First-principles data

Within r²SCAN+rVV10, La2GeI2 (R-3m) is found to have a magnitude of e²qQ/h at the Ge site of 1.18 MHz, a max. NQR freq. (Ge) of 0.197 MHz, an EFG Vzz (I) of 0.103 ×10²¹ V/m², an asymmetry parameter of the electric field gradient at I of 0.00, a magnitude of e²qQ/h at the I site of 1.72 MHz and a max. NQR freq. (I) of 0.516 MHz.
Within r²SCAN+rVV10, CsYbS2 (R-3m) is found to have a magnitude of e²qQ/h at the S site of 2.90 MHz and a max. NQR freq. (S) of 1.45 MHz.
Ba2SrSnO (Imma) was studied in r²SCAN+rVV10, where its magnitude of e²qQ/h at the O site equals 1.32 MHz and its max. NQR freq. (O) equals 0.397 MHz.
Within r²SCAN+rVV10, C17H14ClFN2O (P-1) is found to have a magnitude of e²qQ/h at the Cl site of 67.4 MHz, a max. NQR freq. (Cl) of 33.8 MHz, an EFG Vzz (F) of 27.2 ×10²¹ V/m² and an asymmetry parameter of the electric field gradient at F of 0.20.
Within r²SCAN+U, Sr2CoMnO6 (I4/mmm) is found to have a magnitude of e²qQ/h at the Co site of 152 MHz, a max. NQR freq. (Co) of 32.5 MHz, an EFG Vzz (Mn) of 2.20 ×10²¹ V/m², an asymmetry parameter of the electric field gradient at Mn of 0.00, a magnitude of e²qQ/h at the Mn site of 17.6 MHz and a max. NQR freq. (Mn) of 5.27 MHz.
RhZnGa4 (I4/mcm) was studied in r2SCAN, where its magnitude of e²qQ/h at the Ga site equals 19.3 MHz and its max. NQR freq. (Ga) equals 10.6 MHz.
Within r2SCAN, HfMnPt2 (P4/mmm) is found to have a magnitude of e²qQ/h at the Mn site of 9.98 MHz and a max. NQR freq. (Mn) of 2.99 MHz.
TlAtCl4 (Fddd) was studied in r²SCAN+rVV10, where its magnitude of e²qQ/h at the Cl site equals 39.6 MHz and its max. NQR freq. (Cl) equals 20.0 MHz.
Within r2SCAN, Ca2CuAl3 (P63/mmc) is found to have a magnitude of e²qQ/h at the Cu site of 5.75 MHz, a max. NQR freq. (Cu) of 2.87 MHz, an EFG Vzz (Al) of 0.91 ×10²¹ V/m², an asymmetry parameter of the electric field gradient at Al of 0.30, a magnitude of e²qQ/h at the Al site of 3.22 MHz and a max. NQR freq. (Al) of 0.949 MHz.
CaMg2F6 (C2/m) was studied in r2SCAN, where its magnitude of e²qQ/h at the Mg site equals 2.91 MHz and its max. NQR freq. (Mg) equals 0.823 MHz.
LaAuZn (Pnma) was studied in r2SCAN, where its magnitude of e²qQ/h at the Zn site equals 19.3 MHz and its max. NQR freq. (Zn) equals 5.80 MHz.
LuOI (lutetium oxyiodide) (P4/nmm) was studied in r²SCAN+rVV10, where its magnitude of e²qQ/h at the O site equals 0.351 MHz, its max. NQR freq. (O) equals 0.105 MHz, its EFG Vzz (I) equals -5.63 ×10²¹ V/m², its asymmetry parameter of the electric field gradient at I equals 0.00, its magnitude of e²qQ/h at the I site equals 93.7 MHz and its max. NQR freq. (I) equals 28.1 MHz.
RbThTe2Br (P21/m) was studied in r²SCAN+rVV10, where its magnitude of e²qQ/h at the Th site equals 431 MHz, its max. NQR freq. (Th) equals 129 MHz, its EFG Vzz (Br) equals 7.51 ×10²¹ V/m², its asymmetry parameter of the electric field gradient at Br equals 0.10, its magnitude of e²qQ/h at the Br site equals 56.1 MHz and its max. NQR freq. (Br) equals 28.1 MHz.
SrSbO2Br (Cmcm) was studied in r2SCAN, where its magnitude of e²qQ/h at the Sb site equals 373 MHz, its max. NQR freq. (Sb) equals 111 MHz, its EFG Vzz (O) equals 6.29 ×10²¹ V/m², its asymmetry parameter of the electric field gradient at O equals 0.72, its magnitude of e²qQ/h at the O site equals 3.89 MHz and its max. NQR freq. (O) equals 1.08 MHz.
HfTa2Ga2 (P4/mbm) was studied in r2SCAN, where its magnitude of e²qQ/h at the Ta site equals 501 MHz, its max. NQR freq. (Ta) equals 105 MHz, its EFG Vzz (Ga) equals -2.08 ×10²¹ V/m², its asymmetry parameter of the electric field gradient at Ga equals 0.04, its magnitude of e²qQ/h at the Ga site equals 8.59 MHz and its max. NQR freq. (Ga) equals 4.30 MHz.
Within r²SCAN+U, K2MnNb6Cl18 (R-3) is found to have a magnitude of e²qQ/h at the Mn site of 2.06 MHz, a max. NQR freq. (Mn) of 0.618 MHz, an EFG Vzz (Nb) of -7.53 ×10²¹ V/m², an asymmetry parameter of the electric field gradient at Nb of 0.03, a magnitude of e²qQ/h at the Nb site of 58.3 MHz and a max. NQR freq. (Nb) of 9.71 MHz.